DFT results

InN$_3$Sc$_2$ (space group Immm); PET-MAD-S 1.6 (machine-learned potential); average volume per atom 11.8 Å^3/atom
Hf3ZrO8 (space group P-42m), -0.75% biaxial strain in the (001) plane; r2SCAN; electron effective mass m* 0.97 mₑ